Simulation summary

| formula | space group | functional | volume [Å³/atom] |
|---|---|---|---|
| monoclinic Na₂CrIr₂S₆ | C2/m | r2SCAN meta-GGA | 19.3 |
| rhombohedral CsCeCo₂F₈ | R3̄ | r²SCAN+U | 17.3 |